Computed values

Calculations on the (11$\bar{2}$0) face of MgSc$_4$PdCu$_2$ in R$\bar{3}$m, no. 166 (7.0 Å thick layer) with HSE06 hybrid DFT yield a density of states within about 0.2 eV of the Fermi energy of 0.792 states/eV per atom.